A neutral Pb-on-Se antisite (next to 2 Cd, 1 Pb and 3 Sn) in Sn2CdPbSe4 (P-1, #2) (32-atom cell) was studied in r²SCAN, where its average outward movement of the atoms coordinating the defect site equals 0.071 Å and its displacement d_max of the most displaced host atom equals 0.289 Å. Within GGA-PBEsol, a neutral S vacancy (site 2 of 6) in Pb5Sn3S8 (Pmm2) (32-atom cell, from the pure elements) is found to have a defect formation energy of 2.05 eV. A Mn dopant on a Nb site in L12 Ru3Nb (1 in 8) was studied in AM05, where its DOS near E_F (about ±0.4 eV) equals 1.105 states/eV per atom, its spin polarization ratio near the Fermi energy equals 1.39 % and its max. atomic spin moment m_s equals 1.568 Bohr magnetons. Within TM, Al3PdIrNiZr3 (P-6, #174) (remark: doubtful: it includes the strain energy of another functional's geometry) is found to have an E_mix (ref. Zr3Ir2PdAl3 and Zr3Ni2PdAl3, both P-62m) of -6.185 meV atom⁻¹. A P dopant on a Se site (site 2 of 2) in In2ZnS2Se2 (P1, #1) (1 in 10) was studied in r²SCAN, where its cell parameter a equals 5.607 Å, its lattice constant b equals 5.638 Å, its cell parameter along the c axis equals 6.886 Å, its mean dopant–neighbour distance over the 3 closest atoms equals 2.468 Å and its relative change in volume per atom equals -0.101 %. Within vdW-DF-cx, a Mg dopant on an Ag site in Sn2AuCu2Ag (C2/c, #15) (1 in 6) is found to have a DOS near E_F (about ±0.4 eV) of 0.335 states/eV per atom. Li substituting for Ag (site 2 of 4) in Ag5Al3 (I4mm) (20% Li) was studied in HISS, where its DOS near E_F (about ±0.4 eV) equals 0.197 states/eV per atom. Within BEEF-vdW, the (11-20) In4Ag2RhBa surface (R-3m, #166) (11.5 Å film) (remark: doubtful: it includes the strain energy of another functional's geometry) is found to have a surface energy γ of 0.53 J/m^2. Within GGA-PBEsol, In substituting for Si (site 1 of 2) in delta′-SrSiO3 (P21/c) (1 in 8) is found to have a total spin moment m_s of the cell of 1 Bohr magnetons and a max. atomic spin moment m_s of 0.192 Bohr magnetons. Within MS1, CaNiAgGe (P4/nmm) (remark: doubtful: it includes the strain energy of another functional's geometry) is found to have an E_f of -0.34 eV atom⁻¹. ordered TaMoS2.5Se1.5 (P3m1, #156) was studied in optB88-vdW, where its DOS near E_F (about ±0.4 eV) equals 0.370 states/eV per atom. Within GGA-PBEsol, the (010) NiZr2Ge2 surface (C2/m, #12) (7.9 Å film) is found to have a surface energy γ of 2.26 J/m^2. PtGeS (Pca21, #29) was studied in r²SCAN, where its volume equals 17.1 Å³/atom. A neutral Se vacancy (site 4 of 7) in ordered Mg0.125Cd0.875S0.125Se0.875 (P3m1, #156) (48-atom cell) was studied in HSE06, where its average outward movement of the atoms coordinating the defect site equals -0.450 Å and its displacement d_max of the most displaced host atom equals 0.743 Å. Within HSE06, a (10-10) film of Ca2Pd4InSn (about 8 Å thick, with Eu for the outermost Ca) is found to have a calculated electronic band gap of 0.00 eV. Mn substituting for Ru (site 2 of 2) in Ru2Si (Pnma) (1 in 16) was studied in GGA-PBEsol, where its cell parameter a equals 5.247 Å, its lattice constant b equals 3.972 Å, its cell parameter along the c axis equals 7.379 Å, its mean dopant–neighbour distance over the 13 closest atoms equals 2.670 Å and its relative change in volume per atom equals -0.325 %.